Computed values

crystal	symmetry	method	result
Mn3AlC	Pm-3m, #221	PBE	volume 11.0 Å³/atom
ZrAuGa	P-6m2	PBE	formation energy -0.62 eV/atom